First-principles data

compound  symmetry  system  theory  remark  result  experiment
LaNa₂Te₄Y  #10  -  MACE-MPA-0 (machine-learned potential)  -  Voigt–Reuss–Hill shear modulus 16.00 GPa; Young's modulus E in the Hill approximation 39.46 GPa; Poisson's ratio νH in the Hill approximation 0.233; longitudinal sound velocity vl (polycrystalline) 3.096 km/s; isotropic aggregate VS 1.826 km/s; θD from the mean sound velocity 186.1 K  -
Ag₃Ca₄Ge  #166  -  SevenNet-l3i5 (machine-learned potential)  -  Voigt–Reuss–Hill shear modulus 18.80 GPa; Young's modulus E in the Hill approximation 48.56 GPa; elastic stiffness coefficient c11 65.06 GPa; elastic stiffness coefficient c12 27.62 GPa; elastic stiffness coefficient c13 23.60 GPa; elastic stiffness coefficient c33 70.02 GPa  -
CaS₄Sr₃  #123  -  PET-OMat-S+D3(BJ) (machine-learned potential)  -  Voigt–Reuss–Hill shear modulus 35.89 GPa; Young's modulus E in the Hill approximation 87.77 GPa; elastic stiffness coefficient c11 97.68 GPa; elastic stiffness coefficient c12 43.90 GPa; elastic stiffness coefficient c13 16.49 GPa; elastic stiffness coefficient c33 125.7 GPa  -
vacancy-ordered double perovskite Cl₆Rb₂Sn  #225  keeping the Cs₂SnCl₆ lattice  PBEsol  -  Voigt–Reuss–Hill shear modulus 4.87 GPa; Young's modulus E in the Hill approximation 12.05 GPa; elastic stiffness coefficient c11 12.95 GPa; elastic stiffness coefficient c12 4.95 GPa; elastic stiffness coefficient c44 5.56 GPa  -
AgCo₄MnSe₈  #216  -  PET-OMat-S (machine-learned potential)  -  Voigt–Reuss–Hill shear modulus 30.41 GPa; Young's modulus E in the Hill approximation 80.43 GPa; elastic stiffness coefficient c11 105.0 GPa; elastic stiffness coefficient c12 60.65 GPa; elastic stiffness coefficient c44 37.56 GPa; Poisson's ratio νH in the Hill approximation 0.322  -
Cl₆NiSr  #148  -  r2SCAN  -  Voigt–Reuss–Hill shear modulus 8.47 GPa; Young's modulus E in the Hill approximation 23.14 GPa; elastic stiffness coefficient c11 42.80 GPa; elastic stiffness coefficient c12 19.30 GPa; elastic stiffness coefficient c13 21.04 GPa  -
fcc Cu  -  -  PET-OMat-S (machine-learned potential)  -  Voigt–Reuss–Hill shear modulus 48.92 GPa; Young's modulus E in the Hill approximation 131.9 GPa; elastic stiffness coefficient c11 177.9 GPa; elastic stiffness coefficient c12 128.9 GPa; elastic stiffness coefficient c44 77.51 GPa; Poisson's ratio νH in the Hill approximation 0.349  shear modulus = 44 GPa (fcc), Young's modulus = 123 GPa (approximate value), C11 = 170 GPa (fcc, single crystal, listed beside 0 K calculations), C12 = 121 GPa (single crystal, 300 K), C44 = 75 GPa (from elastic measurements), Poisson's ratio = 0.343 (annealed)
AlCuNi₂  #123  -  EAM (force field)  doubtful: it relaxed to a cell whose proportions differ from the given one's by over 8%  Voigt–Reuss–Hill shear modulus 31.80 GPa; Young's modulus E in the Hill approximation 81.97 GPa; elastic stiffness coefficient c11 88.14 GPa; elastic stiffness coefficient c12 59.57 GPa; elastic stiffness coefficient c13 51.69 GPa; elastic stiffness coefficient c33 81.79 GPa  -
GeOPt  #29  -  r2SCAN  -  Voigt–Reuss–Hill shear modulus 71.93 GPa; Young's modulus E in the Hill approximation 188.2 GPa; Poisson's ratio νH in the Hill approximation 0.308; longitudinal sound velocity vl (polycrystalline) 4.804 km/s; isotropic aggregate VS 2.529 km/s  -
Al₃As₅Ga₂  #8  -  GFN1-xTB (tight binding)  -  Voigt–Reuss–Hill shear modulus 28.89 GPa; Young's modulus E in the Hill approximation 75.07 GPa; Poisson's ratio νH in the Hill approximation 0.299; empirical Vickers hardness estimate 4.362 GPa; longitudinal sound velocity vl (polycrystalline) 4.802 km/s; isotropic aggregate VS 2.570 km/s  -
Ba₂O₇Sb₂  #12  -  MACE-MPA-0 (machine-learned potential)  -  Voigt–Reuss–Hill shear modulus 22.36 GPa; Young's modulus E in the Hill approximation 60.30 GPa; Poisson's ratio νH in the Hill approximation 0.348; longitudinal sound velocity vl (polycrystalline) 4.590 km/s; isotropic aggregate VS 2.213 km/s; θD from the mean sound velocity 269.2 K  -
CaO₆Ta₂  #123  -  MACE-MPA-0 (machine-learned potential)  -  Voigt–Reuss–Hill shear modulus 86.15 GPa; Young's modulus E in the Hill approximation 225.3 GPa; elastic stiffness coefficient c11 385.8 GPa; elastic stiffness coefficient c12 69.12 GPa; elastic stiffness coefficient c13 108.8 GPa; elastic stiffness coefficient c33 418.6 GPa  -
AgPdV₂  #123  -  PET-OMat-S (machine-learned potential)  -  Voigt–Reuss–Hill shear modulus 61.01 GPa; Young's modulus E in the Hill approximation 161.9 GPa; elastic stiffness coefficient c11 196.7 GPa; elastic stiffness coefficient c12 162.6 GPa; elastic stiffness coefficient c13 111.8 GPa; elastic stiffness coefficient c33 239.7 GPa  -
Cs₂SrTe₂  #72  -  PET-OMAD-S+D3(BJ) (machine-learned potential)  -  Voigt–Reuss–Hill shear modulus 3.83 GPa; Young's modulus E in the Hill approximation 10.53 GPa; Poisson's ratio νH in the Hill approximation 0.374; longitudinal sound velocity vl (polycrystalline) 2.131 km/s; isotropic aggregate VS 0.957 km/s; θD from the mean sound velocity 88.25 K  -
Ag₂Cu₂Pt₃  #12  -  EAM (force field)  -  Voigt–Reuss–Hill shear modulus 55.49 GPa; Young's modulus E in the Hill approximation 151.9 GPa; Poisson's ratio νH in the Hill approximation 0.368; longitudinal sound velocity vl (polycrystalline) 4.133 km/s; isotropic aggregate VS 1.887 km/s; θD from the mean sound velocity 261.9 K  -
PSb₃Y₄  #65  -  MACE-MPA-0 (machine-learned potential)  -  Voigt–Reuss–Hill shear modulus 40.18 GPa; Young's modulus E in the Hill approximation 99.22 GPa; Poisson's ratio νH in the Hill approximation 0.235; longitudinal sound velocity vl (polycrystalline) 4.572 km/s; isotropic aggregate VS 2.692 km/s; θD from the mean sound velocity 292.0 K  -